Computed values

Task: estimate the ωB97X-D3(BJ) result for gaseous SiF2(OtBu) (name: (tert-butoxo)difluorosilicon).
Answer: Hirshfeld charge on the Si atom 0.47 e, Hirshfeld charge on each F atom -0.20 e, Hirshfeld charge on the tert-butoxo ligand -0.07 e, Hirshfeld spin population on the Si atom 0.74, Hirshfeld spin population on each F atom 0.07 and Hirshfeld spin population on the tert-butoxo ligand 0.12

Q: What does ωB97X-D3(BJ) give for gaseous SiI(OMe)2⁻ (singlet, anion of: iododimethoxosilicon)?
A: The Hirshfeld charge on the Si atom is 0.07 e, the Hirshfeld charge on the I atom is -0.47 e and the Hirshfeld charge on each methoxo ligand is -0.30 e.

Q: What does ωB97X-D3(BJ) give for gaseous SiF(NMe2)2⁺ (singlet, cation of: bis(dimethylamido)fluorosilicon)?
A: The Hirshfeld charge on the Si atom is 0.73 e, the Hirshfeld charge on the F atom is -0.12 e and the Hirshfeld charge on each dimethylamido ligand is 0.20 e.

Q: What does ωB97X-D3(BJ) give for gaseous SiFBrI2⁻ (doublet, anion of: bromofluorodiiodosilane)?
A: The Hirshfeld charge on the Si atom is 0.15 e, the Hirshfeld charge on the F atom is -0.23 e, the Hirshfeld charge on the Br atom is -0.23 e, the Hirshfeld charge on each I atom is -0.34 e, the Hirshfeld spin population on the Si atom is 0.38 and the Hirshfeld spin population on the F atom is 0.01.

Q: What does ωB97X-D3(BJ) give for gaseous SiCl2 (name: silicon dichloride)?
A: The Hirshfeld charge on the Si atom is 0.27 e and the Hirshfeld charge on each Cl atom is -0.14 e.

Task: estimate the ωB97X-D3(BJ) result for gaseous SiH2(OH)2 (name: dihydroxysilane).
Answer: Hirshfeld charge on the Si atom 0.45 e, Hirshfeld charge on each lone H on the central Si -0.08 e and Hirshfeld charge on each hydroxo ligand -0.15 e

Task: estimate the ωB97X-D3(BJ) result for gaseous SiBrI3⁺ (doublet, rearranged, cation of: bromotriiodosilane).
Answer: Hirshfeld charge on the Si atom 0.22 e, Hirshfeld charge on the Br atom 0.06 e, least positive Hirshfeld charge on one I atom 0.14 e, most positive Hirshfeld charge on one I atom 0.29 e, Hirshfeld spin population on the Si atom 0.01 and Hirshfeld spin population on the Br atom 0.00

Q: What does ωB97X-D3(BJ) give for gaseous SiF(SH)⁺ (doublet, cation of: fluoro(sulfanyl)silicon)?
A: The Hirshfeld charge on the Si atom is 0.78 e, the Hirshfeld charge on the F atom is -0.09 e, the Hirshfeld charge on the sulfanyl ligand is 0.31 e, the Hirshfeld spin population on the Si atom is 0.69, the Hirshfeld spin population on the F atom is 0.07 and the Hirshfeld spin population on the sulfanyl ligand is 0.24.

Q: What does ωB97X-D3(BJ) give for gaseous SiCl(NH2)2 (name: diamidochlorosilicon)?
A: The Hirshfeld charge on the Si atom is 0.32 e, the Hirshfeld charge on the Cl atom is -0.17 e, the Hirshfeld charge on each amido ligand is -0.07 e, the Hirshfeld spin population on the Si atom is 0.68, the Hirshfeld spin population on the Cl atom is 0.11 and the Hirshfeld spin population on each amido ligand is 0.12.

Q: What does ωB97X-D3(BJ) give for gaseous SiMe(OEt)2⁻ (singlet, anion of: diethoxo(methyl)silicon)?
A: The Hirshfeld charge on the Si atom is -0.04 e, the Hirshfeld charge on the methyl ligand is -0.27 e and the Hirshfeld charge on each ethoxo ligand is -0.35 e.

Q: What does ωB97X-D3(BJ) give for gaseous SiF3(NiPr2) (name: (diisopropylamino)trifluorosilane)?
A: The Hirshfeld charge on the Si atom is 0.57 e, the Hirshfeld charge on each F atom is -0.19 e and the Hirshfeld charge on the diisopropylamido ligand is 0.00 e.

Task: estimate the ωB97X-D3(BJ) result for gaseous SiCl2Br⁻ (singlet, anion of: bromodichlorosilyl radical).
Answer: Hirshfeld charge on the Si atom -0.04 e, Hirshfeld charge on each Cl atom -0.31 e and Hirshfeld charge on the Br atom -0.34 e

Task: estimate the ωB97X-D3(BJ) result for gaseous SiMe(OMe) (name: methoxo(methyl)silicon).
Answer: Hirshfeld charge on the Si atom 0.26 e, Hirshfeld charge on the methyl ligand -0.11 e and Hirshfeld charge on the methoxo ligand -0.14 e

Task: estimate the ωB97X-D3(BJ) result for gaseous SiI4⁺ (doublet, rearranged, cation of: silicon tetraiodide).
Answer: Hirshfeld charge on the Si atom 0.19 e, least positive Hirshfeld charge on one I atom 0.13 e, most positive Hirshfeld charge on one I atom 0.28 e, Hirshfeld spin population on the Si atom 0.01, lowest Hirshfeld spin population on one I atom 0.00 and highest Hirshfeld spin population on one I atom 0.50

Q: What does ωB97X-D3(BJ) give for gaseous SiMe3Et (name: ethyltrimethylsilane)?
A: The Hirshfeld charge on the Si atom is 0.38 e, the Hirshfeld charge on each methyl ligand is -0.10 e and the Hirshfeld charge on the ethyl ligand is -0.09 e.

Q: What does ωB97X-D3(BJ) give for gaseous SiF3(NH2) (name: aminotrifluorosilane)?
A: The Hirshfeld charge on the Si atom is 0.61 e, the Hirshfeld charge on each F atom is -0.19 e and the Hirshfeld charge on the amido ligand is -0.04 e.

Task: estimate the ωB97X-D3(BJ) result for gaseous SiCl(NH3)⁻ (triplet, in loosely held pieces, anion of: amminechlorosilicon).
Answer: Hirshfeld charge on the Si atom -0.55 e, Hirshfeld charge on the Cl atom -0.36 e, Hirshfeld spin population on the Si atom 1.78 and Hirshfeld spin population on the Cl atom 0.16

Task: estimate the ωB97X-D3(BJ) result for gaseous Si(OMe)2 (name: dimethoxosilicon).
Answer: Hirshfeld charge on the Si atom 0.30 e and Hirshfeld charge on each methoxo ligand -0.15 e

Task: estimate the ωB97X-D3(BJ) result for gaseous SiF3(OMe) (name: trifluoro(methoxy)silane).
Answer: Hirshfeld charge on the Si atom 0.65 e, Hirshfeld charge on each F atom -0.19 e and Hirshfeld charge on the methoxo ligand -0.10 e

Q: What does ωB97X-D3(BJ) give for gaseous SiCl2(OH)2⁻ (doublet, anion of: dichlorodihydroxysilane)?
A: The Hirshfeld charge on the Si atom is 0.23 e, the least positive Hirshfeld charge on one Cl atom is -0.46 e, the most positive Hirshfeld charge on one Cl atom is -0.30 e, the Hirshfeld charge on each hydroxo ligand is -0.23 e, the Hirshfeld spin population on the Si atom is 0.62 and the Hirshfeld spin population on each Cl atom is 0.14.

Q: What does ωB97X-D3(BJ) give for gaseous Si(OMe)3(OAc)⁻ (doublet, anion of: (acetato)trimethoxysilane) (remark: the ion is at best metastable)?
A: The Hirshfeld charge on the Si atom is 0.50 e, the least positive Hirshfeld charge on one methoxo ligand is -0.30 e, the most positive Hirshfeld charge on one methoxo ligand is -0.27 e, the Hirshfeld charge on the acetato ligand is -0.67 e, the Hirshfeld spin population on the Si atom is 0.04 and the lowest Hirshfeld spin population on one methoxo ligand is 0.00.

Q: What does ωB97X-D3(BJ) give for gaseous SiCl3(NCO) (name: trichloro(isocyanato)silane)?
A: The Hirshfeld charge on the Si atom is 0.42 e, the Hirshfeld charge on each Cl atom is -0.09 e and the Hirshfeld charge on the isocyanato ligand is -0.16 e.

Task: estimate the ωB97X-D3(BJ) result for gaseous SiF2(OiPr)⁺ (singlet, cation of: difluoro(isopropoxo)silicon).
Answer: Hirshfeld charge on the Si atom 0.97 e, Hirshfeld charge on each F atom -0.09 e and Hirshfeld charge on the isopropoxo ligand 0.20 e

Q: What does ωB97X-D3(BJ) give for gaseous SiH2(OiPr)⁻ (singlet, anion of: dihydrido(isopropoxo)silicon)?
A: The Hirshfeld charge on the Si atom is -0.26 e, the Hirshfeld charge on each lone H on the central Si is -0.17 e and the Hirshfeld charge on the isopropoxo ligand is -0.40 e.

Task: estimate the ωB97X-D3(BJ) result for gaseous Si(OtBu)3⁺ (singlet, cation of: tris(tert-butoxo)silicon).
Answer: Hirshfeld charge on the Si atom 0.75 e and Hirshfeld charge on each tert-butoxo ligand 0.09 e

Q: What does ωB97X-D3(BJ) give for gaseous SiH2I2⁻ (doublet, anion of: diiodosilane)?
A: The Hirshfeld charge on the Si atom is 0.01 e, the Hirshfeld charge on each H atom is -0.10 e, the Hirshfeld charge on each I atom is -0.40 e, the Hirshfeld spin population on the Si atom is 0.52, the Hirshfeld spin population on each H atom is 0.02 and the Hirshfeld spin population on each I atom is 0.21.

Q: What does ωB97X-D3(BJ) give for gaseous SiH2(iBu)⁻ (singlet, anion of: dihydrido(isobutyl)silicon)?
A: The Hirshfeld charge on the Si atom is -0.33 e, the Hirshfeld charge on each lone H on the central Si is -0.15 e and the Hirshfeld charge on the isobutyl ligand is -0.36 e.

Q: What does ωB97X-D3(BJ) give for gaseous SiCl(NH3) (name: amminechlorosilicon)?
A: The Hirshfeld charge on the Si atom is -0.07 e, the Hirshfeld charge on the Cl atom is -0.25 e, the Hirshfeld charge on the ammine ligand is 0.32 e, the Hirshfeld spin population on the Si atom is 0.84, the Hirshfeld spin population on the Cl atom is 0.10 and the Hirshfeld spin population on the ammine ligand is 0.07.

Task: estimate the ωB97X-D3(BJ) result for gaseous Si(OH)(OEt)2⁻ (singlet, anion of: diethoxo(hydroxo)silicon).
Answer: Hirshfeld charge on the Si atom 0.00 e, Hirshfeld charge on the hydroxo ligand -0.28 e, least positive Hirshfeld charge on one ethoxo ligand -0.37 e and most positive Hirshfeld charge on one ethoxo ligand -0.36 e

Q: What does ωB97X-D3(BJ) give for gaseous SiBr3⁺ (singlet, cation of: tribromosilyl radical)?
A: The Hirshfeld charge on the Si atom is 0.48 e and the Hirshfeld charge on each Br atom is 0.17 e.

Q: What does ωB97X-D3(BJ) give for gaseous SiF2(NHMe)⁻ (singlet, anion of: difluoro(methylamido)silicon)?
A: The Hirshfeld charge on the Si atom is -0.08 e, the least positive Hirshfeld charge on one F atom is -0.31 e, the most positive Hirshfeld charge on one F atom is -0.30 e and the Hirshfeld charge on the methylamido ligand is -0.31 e.

Task: estimate the ωB97X-D3(BJ) result for gaseous SiMe3(OiPr)⁺ (doublet, cation of: isopropoxytrimethylsilane).
Answer: Hirshfeld charge on the Si atom 0.54 e, least positive Hirshfeld charge on one methyl ligand 0.06 e, most positive Hirshfeld charge on one methyl ligand 0.28 e, Hirshfeld charge on the isopropoxo ligand 0.07 e, Hirshfeld spin population on the Si atom 0.12 and lowest Hirshfeld spin population on one methyl ligand 0.05